| Compound | Space group | Functional | Remark | Magnetic moment per atom [μB per atom] |
|---|---|---|---|---|
| Fe9O10 | P-1 | DFT (r2SCAN) | not the ground state | 2.00 |
| Co2Pt3 | Cmmm | hybrid DFT (HSE06) | - | 1.12 |